Calculated properties

[HSE06] stannite Cu2HgGeTe4: computed min. direct gap = 0.40 eV, computed band gap with SOC = 0.12 eV
[r2SCANh] HfV2O6 in Pbcn, No. 60: computed min. direct gap = 1.47 eV, computed band gap with SOC = 1.47 eV, mass per unit volume = 6.86 g cm⁻³, E_compound − E_competing phases = 14 meV atom⁻¹
[HSE06] Li3GdI3Br3 in Cm, No. 8: computed min. direct gap = 4.20 eV
[HSE06] LuSc(BO3)2 in R-3, No. 148: computed min. direct gap = 6.59 eV
[HSE06] CuMnInSe3 in Cm: computed min. direct gap = 1.29 eV
[HSE06] CuMg2InSe4 in Pmn2_1, No. 31: computed min. direct gap = 1.94 eV, mass per unit volume = 4.38 g cm⁻³, E_compound − E_competing phases = 14 meV atom⁻¹
[HSE06] Li2MgF4 in P4122: computed min. direct gap = 10.12 eV
[HSE06] wurtzite-derived Zn3MoN4: computed min. direct gap = 3.56 eV, computed band gap with SOC = 3.28 eV